First-principles data

ZrSe$_2$/ZrS$_2$ heterobilayer
functional: r2SCAN+rVV10
binding energy: 13.67 meV/Å²
spacing: 3.329 Å
interface dipole: -0.016 eV